| formula | space group | method | result |
|---|---|---|---|
| tetragonal hafnium titanium silver nitride HfTi2AgN | P4/mmm | DFT-r2SCAN | mean Bader charge (Hf) 1.53 e; mean Bader charge (Ti) 1.25 e; mean Bader charge (Ag) -1.94 e; mean Bader charge (N) -2.10 e |
| orthorhombic NaBr·H2O | Pmma | r2SCAN+rVV10 | mean Bader charge (Na) 0.88 e; mean Bader charge (O) -1.26 e; mean Bader charge (H) 0.60 e; mean Bader charge (Br) -0.81 e |
| rhombohedral ordered Ba0.25Sr0.75I2 | R-3m | r2SCAN+rVV10 | mean Bader charge (Ba) 1.50 e; mean Bader charge (Sr) 1.55 e; mean Bader charge (I) -0.77 e |
| MnO2 | R-3m | r2SCAN+U+rVV10 | mean Bader charge (Mn) 1.99 e; mean Bader charge (O) -1.00 e |
| monoclinic barium vanadium oxide BaV2O6 | C2/m | DFT-r2SCAN | mean Bader charge (Ba) 1.69 e; mean Bader charge (V) 2.30 e; mean Bader charge (O) -1.05 e |
| orthorhombic Sc2B3C | Pmm2 | DFT-r2SCAN | mean Bader charge (Sc) 1.51 e; mean Bader charge (B) -0.27 e; mean Bader charge (C) -2.22 e |
| triclinic Ag2CdIBr3 | P1 | r2SCAN+rVV10 | mean Bader charge (Ag) 0.44 e; mean Bader charge (Cd) 0.97 e; mean Bader charge (I) -0.33 e; mean Bader charge (Br) -0.50 e |
| monoclinic CoAsP | P2_1/c | DFT-r2SCAN | mean Bader charge (Co) 0.16 e; mean Bader charge (As) 0.02 e; mean Bader charge (P) -0.18 e |